Crystal  Space group  Case  Functional  Remark  Result
AgPbZn$_{2}$As$_{3}$O$_{12}$  C2/c, no. 15  neutral Zn vacancy (V$_\text{Zn}$)  r2SCAN  unsure  change in total supercell magnetisation on introducing a vacancy 0.00 μ_B
Nb5MoC6  Pmma  -  r2SCAN  -  ΔE$_{f}$ -0.52 eV per atom
V$_{2}$CuCs$_{2}$O$_{8}$  P2$_{1}$, no. 4  -  r2SCAN+U  -  compression modulus 22 GPa
AlMnTi  P4$_{1}$22, no. 91  -  r2SCAN  -  magnetization M 0.14 μB per atom
AlMn$_{3}$V$_{4}$  Im-3m, no. 229  -  r2SCAN  -  rigidity modulus 79 GPa; modulus of elasticity 183 GPa
Mo5N9  P-6m2  -  r2SCAN  -  V/N 9.5 Å3/atom
Ca3Te2Se  P63/mmc  (21-30) surface  r2SCAN+rVV10  -  γ$_{surf}$ 0.70 J/m^2
Mo$_{11}$Al$_{12}$FeO$_{36}$  Cm, no. 8  -  r2SCAN+U  the magnetic order is undecided  magnetization M 0.00 μB per atom
(0001) CuTe surface  P-3m1, no. 164  -  r2SCAN  -  γ$_{surf}$ 0.08 J/m^2
Ba$_{6}$Ge$_{2}$O  P2$_{1}$/c, no. 14  -  HSE06  -  computed lowest direct bandgap 0.35 eV; computed SOC-corrected band gap 0.35 eV
(011) RhNiY$_{2}$Si$_{2}$ surface  Pmc2$_{1}$, no. 26  no spin  r2SCAN  -  γ$_{surf}$ 1.16 J/m^2
(101) SnZnRu$_{2}$ surface  P4/mmm, no. 123  -  r2SCAN+rVV10  -  γ$_{surf}$ 1.97 J/m^2